Computed values

formula  case  theory  remark  result
Zn_i in amorphous HfO$_2$  cell average, taking the minimum-energy configuration from each cell  HSE06 on r2SCAN geometries  not checked against measurements; a learned potential made the glass; charge or spin leaves the guest in some cells; a charge between them is left out, as it didn't stay on the guest  (0/2+) CTL above the VBM 4.04 eV
one zirconium atom incorporated on the tantalum sublattice of TaSi$_2$ at 0.8 Å below the silicon-terminated (10$\bar{1}$2) face  -  RPBE on rescaled rev-vdW-DF2 geometries  the same calculation in rev-vdW-DF2 missed its lab check on pure metals  Zr-for-Ta substitution energy vs. solid zirconium and tantalum -0.43 eV; energy of segregation from the corresponding site 4.2 Å deep to this site (negative if favorable) -0.39 eV
bare (111)-oriented Ir  band of the antisymmetric Ru-C stretch of CH bonded to two C and Ru (mixed with the skeletal bend at CH bonded to two C and Ru; the higher in wavenumber of 2 such; 3 modes per cell) at the reacting site after the step Ru(EtCp)2 → C14H17Ru* + H* (Ru(EtCp)2 dissociates at a C-H bond of an ethyl's CH3), lateral cell size 1.0 nm²  r2SCAN+rVV10  such values missed their lab check in r2SCAN+rVV10; the product may have lower forms  ω$_{harm}$ (intensity-weighted mean) 452 cm⁻¹; harmonic band position after H → D exchange 422 cm⁻¹
HF$_2$⁻ attack on a SiF$_3$-NHBH$_2$ cluster representing SiBN with Si–N bond rupture in aqueous medium  3 additional explicit water molecules, 1 M etchant, associative mechanism  r2SCAN-D4/SMD//B3LYP-D4  this method missed its lab check; in ωB97M-V/SMD it lies below a neighboring minimum, so is no barrier from that side  Gibbs free energy change from the isolated reactants to the second transition state (hydrogen transfer) at 25 °C 19.7 kJ/mol; Gibbs energy of the third transition state relative to the separated reactants (Si-O forms and Si-N breaks, 25 °C) 14.2 kJ/mol